First-principles data

Within MACE-MPA-0 (machine-learned potential), MnFe2Co [R-3m] (+2% uniaxial strain along [11-20]) is found to have a volume per atom of 11.2 Å³/atom.

Within DFT (LDA), hexagonal PdNi [P-6m2, no. 187] ((10-10) in-plane biaxial strain of +1.5%, no out-of-plane cell relaxation) is found to have a near-Fermi-level density of states (DOS, window half-width ≈ 0.2 eV) of 2.124 states/eV per atom, an average Fermi velocity of 1.889 10⁵ m/s, a spin polarisation in the vicinity of the Fermi level of -81.20 % and a highest spin magnetic moment among all atomic sites of 0.834 Bohr magnetons.

Within DFT (PBEsol), monoclinic WTa5Cr2N8 [C2/m, no. 12] (without spin polarization) is found to have a near-Fermi-level density of states (DOS, window half-width ≈ 0.4 eV) of 0.449 states/eV per atom and an energy relative to the FM-initialized state of 8.22 meV per Cr atom.

rhombohedral KLiNb2O6 [R3m, no. 160] (R3m ordering, 70% unlike pairs) was studied in WC (remark: doubtful: it includes the strain energy of another functional's geometry), where its energy difference ΔE with respect to the R3 ordered configuration equals 228.9 meV per atom.